{"compound": "the gas-phase dissociative electron attachment e⁻ + GeCl3(NEt2) → GeCl3 + NEt2⁻", "method": "ωB97M-V//ωB97X-D3(BJ)", "remark": "not checked against measurements", "thermodynamic energy threshold E_thr at 0 K [eV]": 2.36}